Computed values

Formula  Case  Theory  Remark  Mean Sr–O back-bond ICOHP on the unmodified surface (bonds that stay intact, surface Sr later lifted and bonded to 4 added Br) [eV]  Mean ICOHP per surviving Sr–O back bond on the modified surface (lifted surface Sr bonded to 4 of the added Br atoms) [eV]
a rearranged form of hydroxylated tetragonal SrTiO3(001), SrO-ended, with OH that bridge two Sr and lattice OH, after replacing 6.6 OH per nm² by Br  1.21 nm² cell  r2SCAN+rVV10  a rebuilt layer, which a real surface needn't reach; from a provisional projection  -0.90  -0.82